Computed values

PBEsol on rescaled r2SCAN geometries run on Au in Fm-3m, B trapped at a vacancy, vacancies in equilibrium, under 1 bar each of B2H6 and H2, if no compound forms (remark: not checked against measurements) finished: log₁₀ solubility of B (B/host atomic ratio) at 100 °C = -20.5, log₁₀ solubility of B (B/host atomic ratio) at 400 °C = -8.6, log₁₀ solubility of B (B/host atomic ratio) at 800 °C = -3.0
RPBE on rescaled r2SCAN geometries run on PtAl₂ (platinum dialuminide) in Fm3̄m, interstitial boron atom (Bᵢ), B pushes one Pt aside and takes its lattice position, B₂H₆/H₂ atmosphere at 1 bar of each gas, barring compound formation (remark: not checked against measurements; the lowest interstitial has a host atom off its site, which may take a high barrier to reach; in the undisturbed crystal it would dissolve less, bind to vacancies much more strongly and perhaps move faster; beyond the dilute limit, so only a formal value) finished: log₁₀ solubility of B (B/host atomic ratio) at 800 °C = -0.7